Within MACE-MPA-0 (machine-learned potential), a neutral interstitial nitrogen atom (N(i)) in indium(II) telluride [Fm-3m] (tellurium-rich, 32 atoms/cell) is found to have an E_form of 2.0 eV.
Within PBE, a neutral O vacancy (next to 2 Ge and 1 Si) in SnGe2SiO8 [C2/m] (36-atom cell, from the pure elements) (remark: doubtful: it includes the strain energy of another functional's geometry) is found to have an E_form of 3.9 eV.
A neutral yttrium monovacancy (V(Y)) (site 1 of 2) in scandium yttrium nitride Sc4Y3N7 [C2/m] (vs. pure elements, 42 atoms/cell) was studied in r2SCAN, where its E_form equals 9.0 eV.
A neutral hafnium monovacancy (V(Hf)) in ordered Hf0.5Ti0.5O2 [P-42_1m] (vs. pure elements, 24 atoms/cell) was studied in r2SCAN (remark: doubtful: it includes the strain energy of another functional's geometry), where its E_form equals 17.5 eV.
Within rev-vdW-DF2, a neutral silicon monovacancy (V(Si)) (site 2 of 4) in titanium tantalum silicide TiTaSi4 [Amm2] (vs. pure elements, 30 atoms/cell) (remark: doubtful: it includes the strain energy of another functional's geometry) is found to have an E_form of -0.5 eV.
The neutral magnesium self-interstitial (Mg(i)) in cubic dimagnesium stannide (tin-rich, 24 atoms/cell) was studied in PBE (remark: doubtful), where its E_form equals 1.0 eV.
Within PET-OMat-S (machine-learned potential), a neutral interstitial copper atom (Cu(i)) in aluminium sulphide [Cc] (sulfur-rich, 30 atoms/cell) is found to have an E_form of 0.5 eV.
A neutral Se vacancy (site 4 of 4) in TaNbW2Se8 [P-6m2] (36-atom cell, from the pure elements) was studied in SevenNet-l3i5 (machine-learned potential) (remark: doubtful: it includes the strain energy of another functional's geometry), where its E_form equals 1.8 eV.
A neutral Hg vacancy in Hg2ZnTe3 [C2] (under -2% of biaxial strain in the (100) plane (on the ordered crystal's own axes), 24-atom cell, from the pure elements) was studied in PET-MAD-S 1.6 (machine-learned potential), where its E_form equals 0.9 eV.
Within PBEsol, a neutral aluminum monovacancy (V(Al)) (site 1 of 5) in indium aluminum nitride InAl5N6 [Cm] (vs. pure elements, 36 atoms/cell) is found to have an E_form of 9.3 eV.
Within LDA, a neutral nitrogen monovacancy (V(N)) (next to 6 Sc) in yttrium scandium nitride YSc2N3 [P4/mmm] (vs. pure elements, 48 atoms/cell) is found to have an E_form of 3.8 eV.
A neutral Ni vacancy in CoNiSi4 [P4/mmm] (24-atom cell, from the pure elements) was studied in LDA (remark: doubtful: it includes the strain energy of another functional's geometry), where its E_form equals 2.8 eV.
A neutral boron monovacancy (V(B)) in CrB-type molybdenum monoboride (molybdenum-rich, 28 atoms/cell) was studied in r2SCAN (remark: doubtful: it includes the strain energy of another functional's geometry), where its E_form equals 0.0 eV.
A neutral silver monovacancy (V(Ag)) (next to 10 Ag and 2 Zn) in intermetallic ZnAg3 [Cmmm] (zinc-rich, 32 atoms/cell) was studied in PBE, where its E_form equals 0.6 eV.
Within PBEsol, a neutral Al vacancy in GaAlP2 [P3m1] (36-atom cell, from the pure elements) is found to have an E_form of 4.9 eV.
Within SevenNet-l3i5 (machine-learned potential), a neutral interstitial boron atom (B(i)) in lanthanum yttrium copper antimonide LaYCu2Sb4 [P4mm] (vs. pure elements, 32 atoms/cell) is found to have an E_form of 2.2 eV.
Within r2SCAN, a neutral interstitial hydrogen atom (H(i)) in cubic manganese hexafluorozirconate [Fm-3m] (vs. pure elements, 32 atoms/cell) is found to have an E_form of 2.2 eV.
Within PBE, a neutral aluminum monovacancy (V(Al)) (next to 1 Al and 3 Se) in a sheet of ordered AlSe0.5S0.5 (vs. pure elements, 36 atoms/cell) (remark: doubtful: it includes the strain energy of another functional's geometry) is found to have an E_form of 2.7 eV.
A neutral interstitial hydrogen atom (H(i)) in gallium(III) antimonide [P3m1] (antimony-rich, 36 atoms/cell) was studied in PBEsol (remark: doubtful), where its E_form equals 1.1 eV.
A neutral beryllium monovacancy (V(Be)) in intermetallic Be4CuCd [F-43m] (vs. pure elements, 24 atoms/cell) was studied in WC (remark: doubtful: it includes the strain energy of another functional's geometry), where its E_form equals 1.0 eV.
Within r2SCAN, a neutral Sb-on-As antisite (site 1 of 2) in Mg6As2BiSb [C2] (30-atom cell, from the pure elements) (remark: doubtful: it includes the strain energy of another functional's geometry) is found to have an E_form of 0.6 eV.
A neutral palladium monovacancy (V(Pd)) in palladium diselenide [Pa-3] (palladium-rich, 24 atoms/cell) was studied in revPBE (remark: doubtful: it includes the strain energy of another functional's geometry), where its E_form equals 0.6 eV.
Within PBEsol, a neutral interstitial hydrogen atom (H(i)) in ordered Ga0.5Sc0.5N [P-4m2] (vs. pure elements, 32 atoms/cell) (remark: doubtful: it includes the strain energy of another functional's geometry) is found to have an E_form of 1.1 eV.
Within PET-OMat-S (machine-learned potential), a neutral yttrium monovacancy (V(Y)) in yttrium aluminum nitride YAl2N3 [P-3m1] (vs. pure elements, 24 atoms/cell) is found to have an E_form of 6.1 eV.
A neutral interstitial oxygen atom (O(i)) in intermetallic PtSn4 [C2/c] (tin-rich, 30 atoms/cell) was studied in PBE (remark: doubtful: it includes the strain energy of another functional's geometry), where its E_form equals -1.1 eV.
Within PET-OMAD-S (machine-learned potential), neutral indium on the aluminum site (In(Al)) in InAlAsBi [Pmm2] (vs. pure elements, 32 atoms/cell) is found to have an E_form of 0.1 eV.
Within revPBE+D3(BJ), neutral copper on the indium site (Cu(In)) in ordered CuIn0.5Al0.5O2 [P-3m1] (vs. pure elements, 32 atoms/cell) (remark: doubtful: it includes the strain energy of another functional's geometry) is found to have an E_form of 2.5 eV.
Within PBE+D3(BJ), a neutral interstitial copper atom (Cu(i)) in triniobium octachloride [P-3m1] (chlorine-rich, 44 atoms/cell) is found to have an E_form of 1.5 eV.
A neutral indium monovacancy (V(In)) in scandium copper indium oxide ScCu3In2O6 [C2/m] (vs. pure elements, 36 atoms/cell) was studied in PBEsol (remark: doubtful), where its E_form equals 5.0 eV.
Within r2SCAN, a neutral iron monovacancy (V(Fe)) in potassium iron selenide KFeSe2 [C2/c] (vs. pure elements, 32 atoms/cell) is found to have an E_form of 3.2 eV.
Within revPBE, a neutral aluminum monovacancy (V(Al)) (site 2 of 2) in gallium aluminum nitride GaAl2N3 [P3m1] (vs. pure elements, 24 atoms/cell) (remark: doubtful: it includes the strain energy of another functional's geometry) is found to have an E_form of 8.5 eV.
A neutral Hf vacancy (site 3 of 3) in Hf5ZrN6 [P2/m] (24-atom cell, from the pure elements) was studied in MACE-MPA-0 (machine-learned potential), where its E_form equals 2.2 eV.